Computed values

We ran PBEsol+SOC on MgPo (space group F-43m) and found that its energy of formation is -0.4 eV/atom.
We ran TM on Ga2LaNiRh (space group I-4m2) and found that its energy of formation is -0.7 eV/atom.
We ran GGA-PBEsol on fluorite-type F2Hg and found that its energy of formation is -1.5 eV/atom. Experimentally, F2Hg (Fm-3m) has a formation enthalpy of -400 kJ/mol, or -1.38 eV/atom (298 K).
When CdCl3FRb2 (space group Immm) is calculated with DFT-LDA, the energy of formation is -2.0 eV/atom.
When NY2 (space group R-3m) is calculated with PET-OMat-S (machine-learned potential), the energy of formation is -1.1 eV/atom.
When Ge3P4 (space group P-43m) is calculated with GGA-PBEsol, the energy of formation is 0.0 eV/atom.
We ran DFT-LDA on Mg2NiZn (space group Fm-3m) and found that its energy of formation is -0.1 eV/atom.
When AlAuS2 (space group C2/c) is calculated with WC (remark: doubtful: it includes the strain energy of another functional's geometry), the energy of formation is -0.7 eV/atom.